DFT results

Calculations on a vacancy of S next to a vacancy of Zn in zinc-blende ZnS (F-43m) (charge -2, atom: Zn with 4 S at 2.26 to 2.38 Å, 3.7 Å from the defect) with HSE06 ΔSCF on r2SCAN geometries (remark: such values missed their lab check, which had only other elements) yield a core-level Zn 2p binding-energy shift (relative to the perfect crystal) of -0.93 eV.

With LAK ΔSCF on r2SCAN geometries, we obtain for a Zn atom (with a share of the trapped electrons; neighbours O at 1.94, 1.99 and 2.11 Å; nearest metal Ga at 2.40 Å; 1.74 Å from the defect) at an O vacancy with one H 3.8 Å away (charge -1; as H on metal; the missing O was bonded to 2 Ga and 1 Zn; the metals nearest to the vacant site are Zn at 1.7 Å, Ga at 1.8 Å, Zn at 2.1 Å, Zn at 2.4 Å and Zn at 2.8 Å) in amorphous Ga-Zn-O with Ga:Zn = 1:2 (remark: not checked against measurements; a learned potential made the glass; metals trap two of the electrons, and in HSE06 such forms are almost never as stable as charge +1; without the cell's charged background, about 0.2 eV higher per unit of positive charge) a core-level Zn 2p binding-energy shift (relative to its element's mean in the defect-free film) of -0.25 eV.

With r2SCAN ΔSCF, we obtain for a Zn atom (neighbours O at 2.00, 2.01 and 2.06 Å; H at 1.64 Å; nearest metal Ga at 2.74 Å; 1.64 Å from the defect) at interstitial H (charge -1; as H on metal; nearest metals Zn at 1.6 Å, Ga at 1.8 Å, Ga at 2.4 Å, Ga at 2.8 Å and Ga at 2.9 Å) in amorphous In-Ga-Zn-O (In:Ga:Zn = 1:4:1) (remark: not checked against measurements; a learned potential made the glass; usually not the lowest form at this charge; includes a lasting rearrangement of the glass; without the cell's charged background, about 0.2 eV higher per unit of positive charge) a core-level Zn 2p binding-energy shift (relative to its element's mean in the defect-free film) of 0.55 eV.

Calculations on a Zn atom (neighbours O at 1.98, 1.99 and 2.08 Å; H at 1.58 Å; nearest metal Zn at 3.00 Å; 1.58 Å from the defect) at an O vacancy holding one H (charge -1; as H on metal; the missing O was bonded to 2 In and 2 Zn; nearest metals Zn at 2.1 Å, In at 2.2 Å, In at 2.3 Å, Zn at 2.8 Å and Zn at 3.0 Å) in amorphous In-Zn-O with In:Zn = 1:3 with LAK ΔSCF on r2SCAN geometries (remark: not checked against measurements; a learned potential made the glass; it may ionize in a larger cell; metals trap two of the electrons, and in HSE06 such forms are almost never as stable as charge +1; without the cell's charged background, about 0.2 eV higher per unit of positive charge) yield a core-level Zn 2p binding-energy shift (relative to its element's mean in the defect-free film) of 0.02 eV.

Calculations on a Zn atom (neighbours O at 1.99, 2.03, 2.06 and 2.08 Å; H at 1.73 Å; nearest metal In at 2.93 Å; 1.73 Å from the defect) at an O vacancy with one H 2.7 Å away (charge -1; as H on metal; the missing O was bonded to 1 In and 2 Zn; the metals nearest to the vacant site are Zn at 1.2 Å, Zn at 1.8 Å, In at 2.3 Å, Ga at 2.9 Å and Ga at 2.9 Å) in amorphous InGaZnO4 with HSE06 ΔSCF on r2SCAN geometries (remark: not checked against measurements; a learned potential made the glass; metals trap two of the electrons, and in HSE06 such forms are almost never as stable as charge +1; without the cell's charged background, about 0.2 eV higher per unit of positive charge) yield a core-level Zn 2p binding-energy shift (relative to its element's mean in the defect-free film) of -0.15 eV.

Calculations on substitutional zinc on the indium site next to substitutional zirconium on the indium site in cubic In2O3 (charge 0, on the In site with 6 O at 2.18 Å and the In site with 6 O at 2.13 to 2.23 Å, atom: Zn with 6 O at 2.10 to 2.33 Å, part of the defect) with r2SCAN ΔSCF (remark: such values missed their lab check, which had only other elements) yield a core-level Zn 2p binding-energy shift (relative to Zn on In's site at charge -1) of 0.51 eV, an initial-state part of the Zn 2p shift (relative to Zn on In's site at charge -1) of 0.51 eV and a final-state (screening) part of the Zn 2p shift (relative to Zn on In's site at charge -1) of 0.00 eV.

With HSE06 ΔSCF on r2SCAN geometries, we obtain for a Zn atom (with a share of the trapped electrons; neighbours O at 1.91 and 1.99 Å; nearest metal Ga at 2.35 Å; 4.66 Å from the defect) at interstitial H (charge -1; as a hydroxyl; nearest metals Ga at 2.5 Å, Zn at 2.6 Å, Zn at 2.7 Å, Ga at 2.7 Å and Ga at 3.6 Å) in amorphous Ga-Zn-O with Ga:Zn = 1:1 (remark: not checked against measurements; a learned potential made the glass; metals trap two of the electrons; includes a lasting rearrangement of the glass; without the cell's charged background, about 0.2 eV higher per unit of positive charge) a core-level Zn 2p binding-energy shift (relative to its element's mean in the defect-free film) of 0.06 eV.

Calculations on a Zn atom (bonded to 4 O at 1.88 to 2.22 Å; 2.3 Å from the defect's centre; 1.5 Å into the amorphous InGa3Zn2O8 from the interface) at interstitial H (charge +1; 0.9 Å into the amorphous InGa3Zn2O8 from the interface) in a stack of amorphous Al2O3 on an amorphous InGa3Zn2O8 substrate with HSE06 ΔSCF (remark: atoms' shifts narrowly missed their lab check; one small model of the interface) yield a core-level Zn 2p binding-energy shift (relative to the same atom without the defect) of 0.71 eV.

Calculations on a Zn atom (neighbours O at 1.94, 1.98 and 1.98 Å; H at 1.62 Å; nearest metal Zn at 2.78 Å; 1.62 Å from the defect) at an O vacancy holding one H (charge -1; as H on metal; the missing O was bonded to 1 Ga and 3 Zn; nearest metals Zn at 1.7 Å, Ga at 1.8 Å, Zn at 2.1 Å, Zn at 2.1 Å and Ga at 3.4 Å) in amorphous In-Ga-Zn-O (In:Ga:Zn = 1:3:6) with HSE06 ΔSCF on r2SCAN geometries (remark: not checked against measurements; a learned potential made the glass; it may ionize in a larger cell; metals trap two of the electrons, and in HSE06 such forms are almost never as stable as charge +1; without the cell's charged background, about 0.2 eV higher per unit of positive charge) yield a core-level Zn 2p binding-energy shift (relative to its element's mean in the defect-free film) of -0.23 eV.

With HSE06 ΔSCF on r2SCAN geometries, we obtain for a Zn atom (neighbours O at 1.96, 1.96, 2.07 and 2.08 Å; nearest metal Ga at 2.92 Å; 3.93 Å from the defect) at an O vacancy (charge +2; the missing O was bonded to 3 Ga; nearest metals Ga at 1.5 Å, Ga at 2.0 Å, Ga at 2.8 Å, Ga at 3.0 Å and Ga at 3.4 Å) in amorphous Ga-Zn oxide (Ga:Zn = 5:1) (remark: not checked against measurements; a learned potential made the glass; without the cell's charged background, about 0.2 eV higher per unit of positive charge) a core-level Zn 2p binding-energy shift (relative to its element's mean in the defect-free film) of -0.26 eV.

Calculations on a Zn atom (neighbours O at 1.87, 1.88 and 1.96 Å; nearest metal Zn at 2.86 Å; 2.35 Å from the defect) at an O vacancy (charge +2; the missing O was bonded to 1 Ga and 2 Zn; nearest metals Zn at 2.1 Å, Zn at 2.3 Å, Ga at 2.9 Å, Zn at 3.1 Å and Zn at 3.2 Å) in amorphous In-Ga-Zn-O (In:Ga:Zn = 1:1:4) with r2SCAN ΔSCF (remark: not checked against measurements; a learned potential made the glass; without the cell's charged background, about 0.2 eV higher per unit of positive charge) yield a core-level Zn 2p binding-energy shift (relative to its element's mean in the defect-free film) of 0.68 eV.

Calculations on a Zn atom (neighbours O at 1.94 and 2.13 Å; H at 1.70 Å; nearest metal Zn at 2.43 Å; 1.61 Å from the defect) at an O vacancy with one H 2.4 Å away (charge -1; as H on metal; the missing O was bonded to 4 Zn; the metals nearest to the vacant site are Zn at 1.6 Å, Zn at 1.6 Å, Zn at 1.8 Å, Zn at 2.3 Å and Zn at 3.2 Å) in amorphous Ga-Zn-O with Ga:Zn = 1:5 with r2SCAN ΔSCF (remark: not checked against measurements; a learned potential made the glass; the structure isn't a minimum in HSE06; it may ionize in a larger cell; metals trap two of the electrons, and in HSE06 such forms are almost never as stable as charge +1; without the cell's charged background, about 0.2 eV higher per unit of positive charge) yield a core-level Zn 2p binding-energy shift (relative to its element's mean in the defect-free film) of -0.10 eV.

Calculations on a Zn atom (bonded to 3 O at 1.95 to 2.15 Å and 1 C at 2.13 Å; bonded to the added C; 2.0 Å into the amorphous InGaZn4O7 from the interface) at C on O's site with added H (charge 0; spin moment 1 μB; 1.4 Å into the amorphous InGaZn4O7 from the interface) in a stack of amorphous Al2O3 on an amorphous InGaZn4O7 substrate with HSE06 ΔSCF (remark: atoms' shifts narrowly missed their lab check; one small model of the interface; the mean of any spin-split line; includes a wider rearrangement of the stack; atoms move off their sites) yield a core-level Zn 2p binding-energy shift (relative to the same atom without the defect) of 0.14 eV.

With LAK ΔSCF on r2SCAN geometries, we obtain for a Zn atom (neighbours O at 1.89, 1.91, 1.92 and 2.05 Å; nearest metal Ga at 2.78 Å) in amorphous Ga-Zn-O with Ga:Zn = 2:1 (defect-free, quenched sample 5) (remark: not checked against measurements; a learned potential made the glass) a core-level Zn 2p binding-energy shift (relative to its element's mean in the defect-free film) of -0.24 eV.

Calculations on a Zn atom (neighbours O at 1.88, 1.91 and 2.01 Å; H at 1.93 Å; nearest metal In at 3.14 Å; 1.93 Å from the defect) at an O vacancy holding one H (charge +1; as H on metal; the missing O was bonded to 3 In and 1 Zn; nearest metals Zn at 2.0 Å, In at 2.1 Å, In at 2.2 Å, In at 2.8 Å and In at 3.5 Å) in amorphous In-Zn oxide (In:Zn = 2:1) with LAK ΔSCF on r2SCAN geometries (remark: not checked against measurements; a learned potential made the glass; without the cell's charged background, about 0.2 eV higher per unit of positive charge) yield a core-level Zn 2p binding-energy shift (relative to its element's mean in the defect-free film) of 0.31 eV.